First-principles data

Compound	Case	Method	Remark	Electric quadrupole coupling constant C_Q of the O-17 nucleus [MHz]
InGaZnO4 in a low-density amorphous state at 4.75 g/cm³	O atom (bonded to 2 In and 1 Ga; 3.35 Å from the defect) at interstitial H (charge +1; as a hydroxyl; nearest metals In at 2.6 Å, In at 2.6 Å, In at 3.0 Å, Ga at 3.0 Å and Zn at 3.3 Å)	HSE06 on r²SCAN geometries	such values missed their lab check; a learned potential made the glass	4.69